Simulation summary

crystal & space group & system & theory & remark & result \\
\hline
Al3Ga3P2As4 & P-4m2 & 1/1 superlattice & PBE+D3 & - & calculated band gap 1.16 eV \\
La2Te2BrCl & Pmc21 & 1 + 1 superlattice & GGA-PBE & - & calculated density 6.033 g/cm3; average nearest-neighbour interatomic distance 3.143 Å; unit-cell parameter a 4.563 Å; unit-cell parameter b 9.605 Å; unit-cell edge length c 8.143 Å; mean bond length at the Cl site for 12-fold coordination 3.471 Å \\
NiV2 & Fm-3m & - & LAK & doubtful: it includes the strain energy of another functional's geometry & formation energy from the elements 0.59 eV/atom \\
gallium monosulfide (GaS) & - & sheet, two monolayers stacked with a 180° twist, sulfur over hollow sites & SCAN & - & IP 6.18 eV \\
orthorhombic silicon(IV) sulfide & - & - & vdW-DF-cx & - & calculated band gap 2.59 eV \\
HfNbC2 & P-6m2 & - & MACE-MPA-0 (machine-learned potential) & - & Hill shear modulus 79.59 GPa; aggregate Young's modulus Y (VRH) 215.5 GPa; stiffness matrix element C11 364.2 GPa; stiffness matrix element C12 289.5 GPa; stiffness matrix element C13 118.2 GPa; stiffness matrix element C33 441.6 GPa \\
platinum(IV) selenide (PtSe2) & - & sheet, bilayer, parallel stacking, Se above subsurface Se & PBE+D3(BJ) & - & unit-cell parameter a 3.731 Å; average nearest-neighbour interatomic distance 2.518 Å; out-of-plane distance between the outermost atoms 7.610 Å; interlayer separation d (center to center) 4.979 Å \\
ZrNbN2 & P4/mmm & - & PET-OMat-S (machine-learned potential) & - & formation energy from the elements -1.36 eV/atom \\